Computed values

compound & system & functional & remark & result \\
\hline
low-cristobalite SiO$_{2}$(101) with 4.9 single silanol groups per square nanometre & reaction O-Mo(NtBu)2(NMe2)* → O-Mo(NtBu)(NMe2)(NH)* + Me2C=CH2 (alkene elimination; following O-H* + Mo(NtBu)2(NMe2)2 → O-Mo(NtBu)2(NMe2)* + HNMe2; the grafted Mo is bonded to one O of the surface), 1.63 nm² simulation cell & RPBE//r2SCAN+rVV10 & not checked against measurements; a lower path may exist & activation barrier from an intermediate 2.48 eV; reverse barrier from an intermediate 0.78 eV; overall kinetic barrier for reaction and desorption (largest cumulative climb between any state and a later one) 2.75 eV \\
H-covered Si(110) surface, apart from the reacting sites & reaction SbH3(g) → SbH2* + H* (dissociative adsorption) at two bonded surface atoms (bare Si and bare Si), 1.25 nm² simulation cell & HSE06-D3(BJ)//r2SCAN+rVV10 with a ωB97M-V cluster correction & r2SCAN+rVV10 missed its lab check on barriers & activation barrier relative to the adsorbed state 0.26 eV; E$_{TS}$ relative to separated reactants -0.32 eV; reverse barrier height E$_{b}$,rev 2.54 eV \\